Computed values

tetragonal VGe2 in I4/mmm, tetragonal by r²SCAN -> ΔHf -0.08 eV/atom
tetragonal ScBiO4 in P4/nbm, tetragonal by HSE06+D3 -> ΔHf -2.00 eV/atom
monoclinic ReMo2Ti2ScCu12Cs6Te8Se12S4 in Pm, monoclinic by r²SCAN -> ΔHf -0.73 eV/atom
orthorhombic Hf3La2 in Cmcm, orthorhombic by r²SCAN -> ΔHf 0.10 eV/atom
rhombohedral Ni3Se8 in R-3, rhombohedral by r²SCAN -> ΔHf -0.23 eV/atom
Ti2Pt2AlSb in P-4m2 by r²SCAN -> ΔHf -0.98 eV/atom
Ti13Ta2NbN16 in P4/mmm by r²SCAN -> ΔHf -1.78 eV/atom
monoclinic NiAgO2 in P2_1/m, monoclinic by r²SCAN -> ΔHf -0.71 eV/atom